compound & symmetry & system & functional & result \\
\hline
WMo$_2$S$_6$ & Cm, #8 & - & HSE06+D3(BJ) & computed direct gap E$_g$,dir 1.400 eV; hole eff. mass (directional harmonic avg.) 0.740 m₀ \\
CdZn$_2$SSe$_2$ & I$\bar{4}$m2, #119 & (100) surface, 8.0 Å film & HSE & computed direct gap E$_g$,dir 2.554 eV \\